Computed values

famatinite-type Cu3SbSe4, biaxially strained by -2.25% in the (110) plane, cell otherwise fixed; r2SCAN; average distance from each atom to its closest neighbor 2.389 Å; shortest Sb–neighbor distance in the first coordination shell 2.572 Å; first-shell Sb bond distance (max.) 2.585 Å